DFT results

crystal	symmetry	functional	nearest neighbours (C–H) [Å]	nearest neighbours (H–S) [Å]	nearest neighbours (H–Br) [Å]	nearest neighbours (Zn–Br) [Å]
CH<sub>5</sub>Br<sub>3</sub>SZn	P1	r²SCAN+rVV10	1.09	1.36	2.10	2.33